Compound  Space group  System  Functional  Theoretical max. energy gap near E_F [eV]  Theoretical energy gap between occupied and unoccupied states [eV]  experimental value
LaYAl2O6  No. 155  neutral Y antisite on the La site, 40-atom cell  PBE0@PBE  7.566  7.566  -
GeSi5N8  No. 6  -  optB88-vdW  4.134  4.134  -
MgZnO2  P3m1  -  PBE0  3.971  3.971  Mg0.5Zn0.5O (alloy): band gap 4.5 eV (film, metastable solid solution)
MgHgZnTe3  No. 156  -  HSE06@PBE  1.178  1.178  -